According to MACE-MPA-0 (machine-learned potential), Sc3AlN [Cmmm] has a shear modulus (Hill average) of 62.58 GPa, a Young's modulus (Hill average) of 152.9 GPa, a Poisson's ratio (Hill average) of 0.222, a longitudinal speed of sound in a polycrystal of 7.198 km/s, a transverse speed of sound in a polycrystal of 4.303 km/s and an elastic Debye temperature of 548.4 K. As measured, Sc3AlN (cubic, Pm-3m) has a Young's modulus of 249 GPa.
According to optB88-vdW, CaPdGa2Ge [I4mm] has a density of states within about 0.2 eV of the Fermi level of 0.346 states/eV per atom, a shear modulus (Hill average) of 20.17 GPa, a Young's modulus (Hill average) of 54.60 GPa, an elastic constant C11 of 81.56 GPa, an elastic constant C12 of 36.05 GPa and an elastic constant C13 of 61.43 GPa.
At the PET-OMat-S+D3(BJ) (machine-learned potential) level, AgC4N3 [Ima2] shows a lowest optical phonon at the zone centre (negative if imaginary) of 41.37 cm⁻¹.
According to DFT-HSE06, Ti6CN5 [R32] (remark: doubtful) has a volume of 9.8 Å³ per atom.